Mn2PbCl6 in P-31m, [0001] axis strained uniaxially by -2% by hybrid DFT (HSE06) (remark: doubtful: the k-points may have missed a band edge, or a crossing of bands) → computed Eg 4.27 eV
C12H12N2Te2 in P-1, under an applied pressure of 3 GPa by HISS+SOC → computed Eg 2.20 eV
Nb3SnTe6 in P6322 by hybrid DFT (HSE06) → computed Eg 0.00 eV
Al3Au2In2Sb7 in R3m by DFT (r2SCAN) → computed Eg 0.00 eV